## MgO (Fm-3m), S on O's site, charge +1, spin 1/2, about D2h symmetry, nucleus: Mg with 6 O at 2.07 to 2.18 Å, 4.73 Å from the atom with the most spin, mean of 4 alike
r2SCAN on HSE06 geometries results
²⁵Mg NQCC: 2.08 MHz
N↑ − N↓ in the atom's Voronoi cell: 0.001 electrons